We ran r²SCAN+rVV10 on the reaction OctSH → C8H17S* + H* (by C-H scission; OctSH = 1-octanethiol) on pristine Ru(0001) (A = 1.57 nm² per cell) and found that its dTS(C–H) of the bond cleaved in the reaction is 1.44 Å and its lower limit of the transition-state imaginary frequency is 903 cm⁻¹.